{"compound": "amorphous In-Ga oxide (In:Ga = 1:2)", "system": "H atom (neighbours Ga at 1.70 Å (which has 4 O), Ga at 1.90 Å (4 O), In at 2.38 Å (4 O); nearest O at 2.43 and 2.48 Å) at an O vacancy holding one H (charge +1; as H on metal; the missing O was bonded to 1 In and 3 Ga; nearest metals Ga at 1.9 Å, Ga at 1.9 Å, Ga at 2.2 Å, In at 2.3 Å and Ga at 3.4 Å)", "method": "LAK on r2SCAN geometries", "remark": "such values missed their lab check, which had only other elements; a learned potential made the glass", "quadrupolar coupling C_Q(²H) [MHz]": 0.068, "electric-field-gradient (EFG) asymmetry η": 0.19}
{"compound": "amorphous In-Zn oxide (In:Zn = 1:2)", "system": "H atom (neighbours In at 1.84 Å (which has 5 O), Zn at 1.87 Å (4 O); nearest O at 2.45 and 2.80 Å) at an O vacancy holding one H (charge +1; as H on metal; the missing O was bonded to 3 In and 2 Zn; nearest metals Zn at 1.9 Å, In at 2.1 Å, In at 2.5 Å, In at 2.7 Å and Zn at 2.7 Å)", "method": "HSE06 on r2SCAN geometries", "remark": "such values missed their lab check, which had only other elements; a learned potential made the glass", "quadrupolar coupling C_Q(²H) [MHz]": 0.047, "electric-field-gradient (EFG) asymmetry η": 0.48}
{"compound": "amorphous oxide of Ga and Zn in the atomic ratio 1:5", "system": "H atom (of a hydroxyl; nearest O at 0.975 and 2.20 Å; its O has Zn at 1.94 Å (which has 4 O), Zn at 2.02 Å (4 O), Zn at 2.12 Å (4 O)) at an O vacancy holding two H (charge +2; as one H on metal and a hydroxyl; the missing O was bonded to 1 Ga and 3 Zn; nearest metals Ga at 1.7 Å, Zn at 2.1 Å, Zn at 2.1 Å, Zn at 2.3 Å and Zn at 3.4 Å)", "method": "HSE06 on r2SCAN geometries", "remark": "such values missed their lab check, which had only other elements; a learned potential made the glass", "quadrupolar coupling C_Q(²H) [MHz]": 0.270, "electric-field-gradient (EFG) asymmetry η": 0.04}
{"compound": "amorphous Ga-Zn oxide (Ga:Zn = 2:1)", "system": "H atom (of a hydroxyl; nearest O at 0.987 and 1.74 Å; its O has Ga at 1.84 Å (which has 4 O), Zn at 1.89 Å (4 O)) at interstitial H (charge +1; as a hydroxyl; nearest metals Zn at 2.4 Å, Ga at 2.5 Å, Ga at 2.8 Å, Ga at 2.8 Å and Ga at 2.9 Å)", "method": "LAK on r2SCAN geometries", "remark": "such values missed their lab check, which had only other elements; a learned potential made the glass; includes a lasting rearrangement of the glass", "quadrupolar coupling C_Q(²H) [MHz]": 0.222, "electric-field-gradient (EFG) asymmetry η": 0.11}
{"compound": "amorphous InGaZnO_x (In/Ga/Zn molar ratio 5/1/3)", "system": "H atom (neighbours Zn at 1.73 Å (which has 5 O), Zn at 2.03 Å (4 O); nearest O at 2.48 and 2.75 Å; H at 1.59 Å) at two interstitial H from a split H2 (charge 0; as one H on metal and a hydroxyl; the metals nearest to either H are Zn at 1.7 Å, Zn at 2.0 Å, In at 2.5 Å, In at 2.6 Å and In at 2.6 Å)", "method": "LAK on r2SCAN geometries", "remark": "such values missed their lab check, which had only other elements; a learned potential made the glass", "quadrupolar coupling C_Q(²H) [MHz]": 0.038, "electric-field-gradient (EFG) asymmetry η": 0.39}
{"compound": "amorphous InGaZnO_x (In/Ga/Zn molar ratio 1/4/1)", "system": "H atom (of a hydroxyl; nearest O at 1.002 and 1.67 Å; its O has Ga at 1.89 Å (which has 5 O), Ga at 1.90 Å (4 O)) at interstitial H (charge -1; as a hydroxyl; nearest metals Ga at 2.3 Å, Ga at 2.4 Å, Ga at 2.6 Å, Ga at 2.7 Å and Ga at 2.8 Å)", "method": "HSE06 on r2SCAN geometries", "remark": "such values missed their lab check, which had only other elements; a learned potential made the glass; metals trap two of the electrons, and in HSE06 such forms are almost never as stable as charge +1; includes a lasting rearrangement of the glass", "quadrupolar coupling C_Q(²H) [MHz]": 0.187, "electric-field-gradient (EFG) asymmetry η": 0.12}
{"compound": "amorphous oxide of In and Ga in the atomic ratio 2:1", "system": "H atom (neighbours Ga at 1.57 Å (which has 4 O), In at 2.10 Å (3 O); nearest O at 2.41 and 2.69 Å) at an O vacancy holding one H (charge -1; as H on metal; the missing O was bonded to 1 In and 2 Ga; nearest metals In at 1.5 Å, Ga at 2.1 Å, Ga at 2.1 Å, In at 3.2 Å and Ga at 3.4 Å)", "method": "r²SCAN", "remark": "such values missed their lab check, which had only other elements; a learned potential made the glass; the structure isn't a minimum in HSE06; it may ionize in a larger cell; metals trap two of the electrons, and in HSE06 such forms are almost never as stable as charge +1", "quadrupolar coupling C_Q(²H) [MHz]": 0.079, "electric-field-gradient (EFG) asymmetry η": 0.13}
{"compound": "amorphous InGaZnO_x (In/Ga/Zn molar ratio 5/1/6)", "system": "H atom (of a hydroxyl; nearest O at 1.016 and 1.51 Å; its O has Zn at 2.07 Å (which has 4 O), In at 2.22 Å (6 O), In at 2.35 Å (6 O)) at interstitial H (charge -1; as a hydroxyl; nearest metals Zn at 2.2 Å, Zn at 2.4 Å, In at 2.5 Å, Zn at 2.7 Å and In at 2.7 Å)", "method": "LAK on r2SCAN geometries", "remark": "such values missed their lab check, which had only other elements; a learned potential made the glass; it may ionize in a larger cell; metals trap two of the electrons, and in HSE06 such forms are almost never as stable as charge +1", "quadrupolar coupling C_Q(²H) [MHz]": 0.150, "electric-field-gradient (EFG) asymmetry η": 0.08}
{"compound": "amorphous In-Zn oxide (In:Zn = 1:3)", "system": "H atom (neighbours In at 1.81 Å (which has 4 O), In at 2.09 Å (4 O); nearest O at 2.38 and 2.59 Å) at an O vacancy holding one H (charge +1; as H on metal; the missing O was bonded to 3 In and 1 Zn; nearest metals In at 2.0 Å, In at 2.3 Å, Zn at 2.6 Å, In at 2.7 Å and In at 3.6 Å)", "method": "r²SCAN", "remark": "such values missed their lab check, which had only other elements; a learned potential made the glass", "quadrupolar coupling C_Q(²H) [MHz]": 0.043, "electric-field-gradient (EFG) asymmetry η": 0.57}
{"compound": "amorphous InGaZnO_x (In/Ga/Zn molar ratio 3/2/1)", "system": "H atom (neighbours In at 1.93 Å (which has 5 O), In at 2.22 Å (5 O), In at 2.23 Å (5 O); nearest O at 2.61 and 2.66 Å) at an O vacancy holding one H (charge +1; as H on metal; the missing O was bonded to 3 In and 1 Ga; nearest metals In at 2.1 Å, In at 2.3 Å, In at 2.3 Å, Ga at 2.4 Å and Ga at 3.7 Å)", "method": "HSE06 on r2SCAN geometries", "remark": "such values missed their lab check, which had only other elements; a learned potential made the glass", "quadrupolar coupling C_Q(²H) [MHz]": 0.021, "electric-field-gradient (EFG) asymmetry η": 0.48}
{"compound": "amorphous phase of InGaZnO₄ (3 K/ps quench)", "system": "H atom (neighbours Zn at 1.74 Å (which has 3 O), In at 1.88 Å (4 O); nearest O at 2.88 and 2.92 Å) at an O vacancy holding one H (charge +1; as H on metal; the missing O was bonded to 1 In, 1 Ga and 1 Zn; nearest metals Zn at 1.8 Å, In at 2.0 Å, Ga at 2.5 Å, Ga at 3.3 Å and In at 3.7 Å)", "method": "HSE06 on r2SCAN geometries", "remark": "such values missed their lab check, which had only other elements; a learned potential made the glass", "quadrupolar coupling C_Q(²H) [MHz]": 0.076, "electric-field-gradient (EFG) asymmetry η": 0.01}
{"compound": "amorphous InGaZnO_x (In/Ga/Zn molar ratio 1/1/2)", "system": "H atom (neighbours Ga at 1.65 Å (which has 3 O), Zn at 1.96 Å (3 O); nearest O at 2.80 and 2.90 Å) at an O vacancy holding two H (charge +2; as one H on metal and a hydroxyl; the missing O was bonded to 1 Ga and 2 Zn; nearest metals Ga at 1.9 Å, Zn at 2.0 Å, Zn at 2.5 Å, Ga at 3.3 Å and Zn at 3.4 Å)", "method": "r²SCAN", "remark": "such values missed their lab check, which had only other elements; a learned potential made the glass", "quadrupolar coupling C_Q(²H) [MHz]": 0.061, "electric-field-gradient (EFG) asymmetry η": 0.15}
{"compound": "amorphous-phase Ga₂O₃", "system": "H atom (of a hydroxyl; nearest O at 0.979 and 2.00 Å; its O has Ga at 1.82 Å (which has 4 O), Ga at 2.04 Å (4 O)) at interstitial H (charge -1; as a hydroxyl; nearest metals Ga at 2.4 Å, Ga at 2.6 Å, Ga at 3.0 Å, Ga at 3.4 Å and Ga at 3.4 Å)", "method": "LAK on r2SCAN geometries", "remark": "such values missed their lab check, which had only other elements; a learned potential made the glass; metals trap two of the electrons; includes a lasting rearrangement of the glass", "quadrupolar coupling C_Q(²H) [MHz]": 0.254, "electric-field-gradient (EFG) asymmetry η": 0.07}
{"compound": "amorphous InGaZnO_x (In/Ga/Zn molar ratio 3/1/2)", "system": "H atom (neighbours In at 1.87 Å (which has 4 O), In at 1.90 Å (5 O); nearest O at 2.32 and 2.37 Å) at an O vacancy with one H 3.6 Å away (charge -1; as H on metal; the missing O was bonded to 3 In and 1 Ga; the metals nearest to the vacant site are Zn at 1.5 Å, Ga at 1.6 Å, In at 2.5 Å, Zn at 2.8 Å and Zn at 3.5 Å)", "method": "HSE06 on r2SCAN geometries", "remark": "such values missed their lab check, which had only other elements; a learned potential made the glass; it may ionize in a larger cell; metals trap two of the electrons, and in HSE06 such forms are almost never as stable as charge +1", "quadrupolar coupling C_Q(²H) [MHz]": 0.051, "electric-field-gradient (EFG) asymmetry η": 0.45}
{"compound": "amorphous oxide of Ga and Zn in the atomic ratio 1:1", "system": "H atom (neighbours Zn at 1.67 Å (which has 4 O), Zn at 1.68 Å (3 O); nearest O at 2.90 and 2.95 Å) at an O vacancy holding one H (charge +1; as H on metal; the missing O was bonded to 1 Ga and 2 Zn; nearest metals Zn at 1.7 Å, Zn at 2.0 Å, Ga at 2.9 Å, Ga at 3.0 Å and Ga at 3.4 Å)", "method": "r²SCAN", "remark": "such values missed their lab check, which had only other elements; a learned potential made the glass", "quadrupolar coupling C_Q(²H) [MHz]": 0.064, "electric-field-gradient (EFG) asymmetry η": 0.38}
{"compound": "amorphous InGaZnO_x (In/Ga/Zn molar ratio 2/1/2)", "system": "H atom (of a hydroxyl; nearest O at 0.971 and 2.26 Å; its O has Ga at 2.10 Å (which has 5 O), Zn at 2.14 Å (5 O), In at 2.19 Å (6 O)) at interstitial H (charge -1; as a hydroxyl; nearest metals Ga at 2.3 Å, Ga at 2.5 Å, Ga at 2.6 Å, Zn at 2.6 Å and In at 2.6 Å)", "method": "r²SCAN", "remark": "such values missed their lab check, which had only other elements; a learned potential made the glass; metals trap two of the electrons, and in HSE06 such forms are almost never as stable as charge +1; includes a lasting rearrangement of the glass", "quadrupolar coupling C_Q(²H) [MHz]": 0.278, "electric-field-gradient (EFG) asymmetry η": 0.03}
{"compound": "amorphous InGaZnO_x (In/Ga/Zn molar ratio 2/3/1)", "system": "H atom (neighbours In at 1.85 Å (which has 4 O), In at 1.91 Å (4 O); nearest O at 2.48 and 2.73 Å; H at 2.15 Å) at an O vacancy holding two H (charge 0; as two H on metals; the missing O was bonded to 1 In and 2 Ga; nearest metals Ga at 2.0 Å, In at 2.1 Å, Ga at 2.5 Å, In at 3.0 Å and Ga at 3.4 Å)", "method": "HSE06 on r2SCAN geometries", "remark": "such values missed their lab check, which had only other elements; a learned potential made the glass", "quadrupolar coupling C_Q(²H) [MHz]": 0.050, "electric-field-gradient (EFG) asymmetry η": 0.60}
{"compound": "amorphous In-Ga-Zn oxide (In:Ga:Zn = 3:1:1)", "system": "H atom (of a hydroxyl; nearest O at 0.984 and 1.93 Å; its O has Ga at 1.92 Å (which has 6 O), Zn at 2.03 Å (5 O), In at 2.59 Å (6 O)) at interstitial H (charge +1; as a hydroxyl; nearest metals Ga at 2.4 Å, Zn at 2.4 Å, Zn at 2.7 Å, In at 3.0 Å and In at 3.2 Å)", "method": "LAK on r2SCAN geometries", "remark": "such values missed their lab check, which had only other elements; a learned potential made the glass", "quadrupolar coupling C_Q(²H) [MHz]": 0.239, "electric-field-gradient (EFG) asymmetry η": 0.08}
{"compound": "amorphous In-Ga-Zn oxide (In:Ga:Zn = 2:1:3)", "system": "H atom (neighbours In at 1.76 Å (which has 4 O), Zn at 1.99 Å (4 O); nearest O at 2.48 and 2.52 Å; H at 2.17 Å) at an O vacancy holding two H (charge 0; as two H on metals; the missing O was bonded to 3 In and 1 Zn; nearest metals In at 2.0 Å, Zn at 2.3 Å, In at 2.5 Å, In at 2.5 Å and Zn at 2.6 Å)", "method": "HSE06 on r2SCAN geometries", "remark": "such values missed their lab check, which had only other elements; a learned potential made the glass", "quadrupolar coupling C_Q(²H) [MHz]": 0.064, "electric-field-gradient (EFG) asymmetry η": 0.09}